Simulation summary

Calculations on SiIOC(CH3)(CHC(CH3)(O))* → acac* + SiI* on the Si-terminated PtSi(011) surface (b < a < c) (acac: acetylacetonate) with optB88-vdW//rev-vdW-DF2 (remark: not checked against measurements) yield a ΔE_rxn (species adsorbed separately) of 0.63 eV.
With r²SCAN, we obtain for an In atom (bonded to 6 O; 2.70 Å from the defect) at interstitial H (charge +1; as a hydroxyl; nearest metals Zn at 2.4 Å, Zn at 2.6 Å, In at 2.7 Å, In at 2.9 Å and Zn at 3.0 Å) in a-InGaZnO (In:Ga:Zn = 5:1:6) (remark: not checked against measurements; a learned potential made the glass; without the cell's charged background, about 0.2 eV higher per unit of positive charge; with the core hole its sign may differ) an initial-state In 1s binding energy relative to the average for indium in the defect-free film of 0.10 eV and an initial-state In 1s core-level binding energy shift relative to the same atom in the defect-free structure of 0.38 eV.